DFT results

Formula & Space group & System & Functional & Remark & Work function Φ [eV] \\
\hline
TaMoSe$_{4}$ & Pm, no. 6 & free-standing 2D crystal, layer count 3 & HSE06+D3(BJ) & - & 5.71 \\
TaWS3Se & Cm & sheet, 2 layers & r²SCAN+SOC & doubtful & 5.96 \\